Q: What does r²SCAN give for LaOs4B4 (P42/n)?
A: The ⟨V_Bader⟩(La) is 19.4 Å3, the ⟨V_Bader⟩(Os) is 16.3 Å3 and the ⟨V_Bader⟩(B) is 7.9 Å3.

Task: estimate the r²SCAN result for YPd₆As₄ (P6̄m2).
Answer: ⟨V_Bader⟩(Y) 15.5 Å3, ⟨V_Bader⟩(Pd) 16.9 Å3 and ⟨V_Bader⟩(As) 17.3 Å3

Task: estimate the r²SCAN result for ordered AlAs₀.₅P₀.₅ (P4̄m2).
Answer: ⟨V_Bader⟩(Al) 6.8 Å3, ⟨V_Bader⟩(As) 37.4 Å3 and ⟨V_Bader⟩(P) 35.7 Å3

Task: estimate the r2SCAN+rVV10 result for ordered In₀.₈Ga₀.₂Br (I4/m).
Answer: ⟨V_Bader⟩(In) 31.5 Å3, ⟨V_Bader⟩(Ga) 23.5 Å3 and ⟨V_Bader⟩(Br) 37.4 Å3

Q: What does r2SCAN+rVV10 give for Rb₃SmP₂S₈ (P2₁)?
A: The ⟨V_Bader⟩(Rb) is 27.7 Å3, the ⟨V_Bader⟩(Sm) is 17.6 Å3, the ⟨V_Bader⟩(P) is 9.8 Å3 and the ⟨V_Bader⟩(S) is 31.2 Å3.

Q: What does r²SCAN give for AgPtF₆ (C2/c)?
A: The ⟨V_Bader⟩(Ag) is 15.6 Å3, the ⟨V_Bader⟩(Pt) is 11.9 Å3 and the ⟨V_Bader⟩(F) is 13.4 Å3.

Task: estimate the r²SCAN result for Sc₂AuGe (P2₁/m).
Answer: ⟨V_Bader⟩(Sc) 11.6 Å3, ⟨V_Bader⟩(Au) 29.4 Å3 and ⟨V_Bader⟩(Ge) 27.1 Å3

Task: estimate the r²SCAN result for Fe2RuRh9 (P4/mmm).
Answer: ⟨V_Bader⟩(Fe) 10.0 Å3, ⟨V_Bader⟩(Ru) 13.3 Å3 and ⟨V_Bader⟩(Rh) 14.4 Å3